Simulation summary

We ran ωB97M-V//r²SCAN+rVV10 on the reaction O-SiH3* + H2O → O-SiH2(OH)* + H2 (co-reactant's ligand exchange; following O-H* + SiH3(NiPr2) → O-SiH3* + HNiPr2; the grafted Si is bonded to one O of the surface) on α-cristobalite SiO2(101) with 4.9 single silanols per nm² (1.63 nm² cell) (remark: not checked against measurements) and found that its adsorption energy before reaction (negative if bound) is -0.65 eV, its reaction energy (from the separated reactants to the separated products) is -1.25 eV, its reaction energy (from the separated reactants to the separated products, at the best site found) is -1.34 eV, its reaction energy (from the separated reactants to the adsorbed products, before desorption) is -1.35 eV and its desorption energy of the gaseous product is 0.09 eV.
We ran r²SCAN+rVV10 on the etch step (*Ge)2GeCl2 + HCl(g) → (*Ge)GeCl3 + *GeH (HCl breaking the Ge-Ge back bond; once the site has reacted with 1 HCl) on Ge(100)-(2×1) slab fully Cl-capped at the dimers, one Cl per dimer atom (A = 1.28 nm² per surface cell) (remark: not checked against measurements; includes the strain of a crowded layer) and found that its adsorption energy before reaction (negative if bound) is -0.19 eV and its reaction energy (from the separated reactants to the product) is -0.19 eV.
When the etch step (*Si)(*SiH)2Si(OH) + H2O(g) → (*SiH)2Si(OH)2 + *SiH (H2O breaking the Si-Si back bond) on H-terminated Si(110) (one H per surface Si atom) (1.25 nm² slab model) is calculated with HSE06-D3(BJ)//r²SCAN+rVV10 (remark: not checked against measurements), the adsorption energy before reaction (negative if bound) is -0.37 eV and the reaction energy (from the separated reactants to the product) is -0.33 eV.
We ran ωB97M-V//r²SCAN+rVV10 on the reaction SiH4(g) + H* → SiH3* + H2(g) (exchange with a surface group; the molecule's Si atom gives one of its own H atoms to the leaving group, and takes the surface's) at a surface Si atom on H-covered Si(001)-2×1, with one Ge atom just under the site (lateral cell area of 2.36 nm²) (remark: not checked against measurements) and found that its adsorption energy before reaction (negative if bound) is -0.27 eV, its reaction energy (from the separated reactants to the separated products) is -0.09 eV, its reaction energy (from the separated reactants to the adsorbed products, before desorption) is -0.13 eV and its desorption energy of the gaseous product is 0.04 eV.
We ran r²SCAN+rVV10 on the etch step (*N)SiF3 + HCOOH(g) → *NH + SiF3(OCHO)(g) (HCOOH breaking the last Si-N back bond; once the site has reacted with 2 HF) on β-Si3N4(0001) with surface densities of 6.0 NH2/nm² and 6.0 NH/nm² (A = 1.50 nm² per surface cell) (remark: not checked against measurements) and found that its adsorption energy before reaction (negative if bound) is -0.76 eV, its reaction energy (from the separated reactants to the separated products) is -0.06 eV, its reaction energy (from the separated reactants to the adsorbed products, before desorption) is -0.71 eV and its desorption energy of the gaseous product is 0.64 eV.